{"formula": "hydroxylated monoclinic HfO2(-111), with 2.3 terminal OH and 2.3 bridging OH per nm²", "case": "reaction O-H* + AlMe2(OiPr) → O-AlMe(OiPr)* + CH4 (first ligand exchange), 1.31 nm² cell", "xc": "r2SCAN+rVV10", "highest occupied level of the slab (after the step, with any gaseous product gone, relative to vacuum) [eV]": -6.71, "lowest unoccupied level of the slab (after the step, with any gaseous product gone, relative to vacuum) [eV]": -1.94, "change in the cell's outward dipole (after the step, with any gaseous product gone, from the surface before the step) [e Å]": 0.18}
{"formula": "Si(100)-(2×1), with one Cl on each dimer atom", "case": "etch step (*Si)2(*SiCl)SiCl + MeOH(g) → (*Si)2(*SiCl)Si(OCH3) + HCl(g) (MeOH replacing Cl), 1.18 nm² cell", "xc": "r2SCAN+rVV10", "remark": "its k-points omit Γ, so the gap may be too wide", "highest occupied level of the slab (before the step, relative to vacuum) [eV]": -6.21, "lowest unoccupied level of the slab (before the step, relative to vacuum) [eV]": -4.71, "highest occupied level of the slab (after the step, with any gaseous product gone, relative to vacuum) [eV]": -5.91}
{"formula": "α-quartz SiO2(0001) with 9.7 geminal silanols per nm², after adsorbing 0.7 HF per nm²", "case": "1.44 nm² cell", "xc": "r2SCAN+rVV10", "highest occupied level of the slab (relative to vacuum) [eV]": -8.08, "lowest unoccupied level of the slab (relative to vacuum) [eV]": -1.65}
{"formula": "bare (0001) face of alpha-phase Al2O3", "case": "cell area 1.37 nm²", "xc": "r2SCAN+rVV10", "highest occupied level of the slab (relative to vacuum) [eV]": -6.65, "lowest unoccupied level of the slab (relative to vacuum) [eV]": -1.29}
{"formula": "Si0.5Ge0.5(100)-(2×1):H (one H per dimer atom)", "case": "etch step (*Si)Si(OH)3 + H2O(g) → *SiH + Si(OH)4(g) (H2O breaking the last Si-Si back bond; once the site has reacted with 2 H2O), at the Si initially coordinated to three O (1.63, 1.64, 1.65 Å) and one Si (2.36 Å), cleavage of its 2.36 Å bond, 1.22 nm² surface cell", "xc": "r2SCAN+rVV10", "remark": "its k-points omit Γ, so the gap may be too wide; may include the relief of strain in an etched pit; one random arrangement of the alloy", "highest occupied level of the slab (after the step, with any gaseous product gone, relative to vacuum) [eV]": -5.07, "lowest unoccupied level of the slab (after the step, with any gaseous product gone, relative to vacuum) [eV]": -3.24}
{"formula": "amorphous Si3N4 surface with 4.3 F/nm² and 4.3 NH/nm²", "case": "etch step (*N)2SiF2 + CF4(g) → (*N)SiF3 + *N(CF3) (CF4 breaking the Si-N back bond; once the site has reacted with 1 HF), reacting Si: initial d(Si-F) = 1.58, 1.58 Å, d(Si-N) = 1.72, 1.74 Å, 1.72 Å bond broken, 1.16 nm² supercell", "xc": "r2SCAN+rVV10", "remark": "one patch of a glass that a learned potential made; one site of one small amorphous model; the surface is metastable, as it has a lower form", "highest occupied level of the slab (before the step, relative to vacuum) [eV]": -6.28, "lowest unoccupied level of the slab (before the step, relative to vacuum) [eV]": -2.10, "change in the cell's outward dipole (at the transition state, from the surface before the step) [e Å]": 0.16, "Hirshfeld charge of the reacting N atom (at the transition state) [e]": -0.31}
{"formula": "Ge(110), with one H on each top Ge atom", "case": "etch step (*Ge)(*GeH)2GeH + HF(g) + NH3(g) → (*Ge)(*GeH)2GeF + H2(g) + NH3(g) (HF replacing H, with NH3 as the proton's relay), 1.36 nm² cell", "xc": "r2SCAN+rVV10", "remark": "its k-points omit Γ, so the gap may be too wide", "highest occupied level of the slab (before the step, relative to vacuum) [eV]": -4.97, "lowest unoccupied level of the slab (before the step, relative to vacuum) [eV]": -2.84, "highest occupied level of the slab (after the step, with any gaseous product gone, relative to vacuum) [eV]": -5.18}
{"formula": "pristine MgO(100)", "case": "etch step CH3F(g) → CH3 (on 1 O) + F (on 1 Mg) (CH3F breaking its C-F bond), in-plane cell area of 1.41 nm²", "xc": "r2SCAN+rVV10", "highest occupied level of the slab (before the step, relative to vacuum) [eV]": -5.47, "lowest unoccupied level of the slab (before the step, relative to vacuum) [eV]": -1.40, "change in the cell's outward dipole (at the transition state, from the surface before the step) [e Å]": -0.07}
{"formula": "hydroxylated monoclinic ZrO2(-111) with a bridging OH coverage of 4.5 per nm², in which 4.5 OH per nm² have been replaced by F", "case": "cell area 1.33 nm²", "xc": "HSE06//r2SCAN+rVV10", "highest occupied level of the slab (relative to vacuum) [eV]": -8.09, "lowest unoccupied level of the slab (relative to vacuum) [eV]": -2.58}
{"formula": "amorphous WO3 with an OH density of 4.1 nm⁻², as a model of native W oxide", "case": "full inhibitor layer of (dimethylamino)trimethylsilane (bound by SiMe3(NMe2) + H* → SiC3H9* + C2H7N), 1.46 nm² periodic slab, molecular surface concentration 2.7 nm⁻²", "xc": "r2SCAN+rVV10", "remark": "one patch of a glass that a learned potential made; sensitive to the site", "highest occupied level of the slab (relative to vacuum) [eV]": -6.74, "lowest unoccupied level of the slab (relative to vacuum) [eV]": -4.07}